First-principles data

- Cd4ZnBeTe6 in Cm: HSE06 hole eff. mass (directional harmonic avg.) 0.291 m_e, E_mix (ref. BeCd2Te3 and ZnCd2Te3, both Cmc21) 2.692 meV/atom
- CaSr2Ba3O6 in P-62m: PBEsol hole eff. mass (directional harmonic avg.) 0.865 m_e, E_mix (ref. BaSrO2 and BaCaO2, both P-6m2) 3.092 meV/atom
- Lu4YLa3O12 in Pm: r2SCAN hole eff. mass (directional harmonic avg.) 1.151 m_e
- ordered Ba0.5Sr0.5In2P2 in P2/m: r2SCAN hole eff. mass (directional harmonic avg.) 0.124 m_e, G_VRH 35.70 GPa, modulus of elasticity (Hill average) 88.02 GPa, E_mix (ref. SrIn2P2 and BaIn2P2, both R-3m) 4.524 meV/atom, Hill-averaged Poisson ratio 0.233, vL (polycrystal) 4.568 km s⁻¹
- AuCs5Br4 in I4/mmm: r2SCAN hole eff. mass (directional harmonic avg.) 1.006 m_e
- ordered Zn0.5Cd0.5SnO3 in R3: r2SCAN hole eff. mass (directional harmonic avg.) 2.118 m_e, G_VRH 80.84 GPa, modulus of elasticity (Hill average) 211.9 GPa, E_mix (ref. CdSnO3 and ZnSnO3, both R3c) 15.35 meV/atom, Hill-averaged Poisson ratio 0.310, vL (polycrystal) 6.410 km s⁻¹
- TiLiNaTeO6 in R3: rMS-RPBEl hole eff. mass (directional harmonic avg.) 3.919 m_e
- CdK2Cs2P2 in R-3m: LDA hole eff. mass (directional harmonic avg.) 1.176 m_e